Computed values

formula & system & functional & remark & wave number (harmonic) [1/cm] \\
\hline
a-SiO$_{2}$ terminated by OH at an areal density of 4.1 nm⁻² & band of the twist of CH2 bonded to two C (mixed with the twist of CH2 bonded to C and Si; one mode per cell) at the reacting site before the step O-H* + O-Si(nPr)Cl2* → (O)2Si(nPr)Cl* + HCl (earlier: Si(nPr)Cl3 binds at O-H and loses Cl as HCl), 1.5 nm² per periodic cell & rev-vdW-DF2 & such values missed their lab check in r2SCAN+rVV10; one small patch, and a learned potential made the glass & 1285 \\